[r²SCAN] fluorite-type PtAl2 (space group Fm-3m), +2.4% uniaxial strain along [111], other dimensions held: min. optical phonon freq. at Γ (imag. as negative) = 219.3 cm⁻¹
[HSE03] PtMnTiHf (space group #99): min. optical phonon freq. at Γ (imag. as negative) = 118.7 cm⁻¹
[HISS] RhPtW (space group #129): min. optical phonon freq. at Γ (imag. as negative) = 41.39 cm⁻¹
[PBEsol+D3(BJ)] AgSnSb (space group F-43m) (remark: doubtful): min. optical phonon freq. at Γ (imag. as negative) = 85.62 cm⁻¹
[PET-MAD-S 1.6 (machine-learned potential)] Zn6AuPdIr4 (space group #139), +1% uniaxial strain along [001]: min. optical phonon freq. at Γ (imag. as negative) = 54.88 cm⁻¹
[EAM (force field)] AgTiZr (space group #123): min. optical phonon freq. at Γ (imag. as negative) = 69.37 cm⁻¹
[PET-MAD-S 1.6 (machine-learned potential)] CuPtTi (space group #129): min. optical phonon freq. at Γ (imag. as negative) = 78.31 cm⁻¹
[PBEsol] Lu2Ba3O7 (space group #139), +1% biaxial strain in the (110) plane: min. optical phonon freq. at Γ (imag. as negative) = 41.59 cm⁻¹
[rVV10] AgCaSeBr (space group #166): min. optical phonon freq. at Γ (imag. as negative) = 37.36 cm⁻¹
[r²SCAN] Ti3MoCuNi (space group I4/mmm), +1% biaxial strain in the (110) plane: min. optical phonon freq. at Γ (imag. as negative) = -50.74 cm⁻¹
[rVV10] SnIn2S2Te2 (space group R3m): min. optical phonon freq. at Γ (imag. as negative) = -27.69 cm⁻¹
[PBEsol] ScCuSe2 (space group #156) (remark: doubtful: it relaxed to a cell whose proportions differ from the given one's by over 8%): min. optical phonon freq. at Γ (imag. as negative) = 86.24 cm⁻¹
[HISS] Sr2WCO6 (space group P-1): min. optical phonon freq. at Γ (imag. as negative) = -708.8 cm⁻¹
[PBEsol] MgBeSi2As4 (space group #121): min. optical phonon freq. at Γ (imag. as negative) = 84.15 cm⁻¹
[HSEsol] Ni2Ta (space group #227): min. optical phonon freq. at Γ (imag. as negative) = 76.19 cm⁻¹
[HSE06] LiCdPTe4 (space group I-4), -0.8% uniaxial strain along [110]: min. optical phonon freq. at Γ (imag. as negative) = 27.74 cm⁻¹
[LDA] In2Ti6O (space group #225): min. optical phonon freq. at Γ (imag. as negative) = 117.2 cm⁻¹
[r²SCAN] CuNiTe (space group #216), at 10 GPa: min. optical phonon freq. at Γ (imag. as negative) = 146.4 cm⁻¹
[HSE06] SnNi (space group #194): min. optical phonon freq. at Γ (imag. as negative) = 135.7 cm⁻¹
[r²SCAN] Sr3Ba3As2PBr3 (space group #8), +1.2% biaxial strain in the (010) plane: min. optical phonon freq. at Γ (imag. as negative) = 56.40 cm⁻¹, average ε∞ = 5.075, static refractive index n(0) averaged over directions = 2.253
[PET-OMAD-S+D3(BJ) (machine-learned potential)] Ga4AlAs3Sb2 (space group R3m), -2.4% biaxial strain in the (10-10) plane: min. optical phonon freq. at Γ (imag. as negative) = 28.11 cm⁻¹
[HSE06] Cd2Ge2AsP3 (space group #5), +1% uniaxial strain along [100]: min. optical phonon freq. at Γ (imag. as negative) = 62.04 cm⁻¹
[r²SCAN] 2H-AlAgO2: min. optical phonon freq. at Γ (imag. as negative) = 47.62 cm⁻¹, average ε∞ = 5.312, static refractive index n(0) averaged over directions = 2.305, double refraction (ne − no) = -0.099
[HSE06+D3] HHgCl3 (space group #2): min. optical phonon freq. at Γ (imag. as negative) = 18.64 cm⁻¹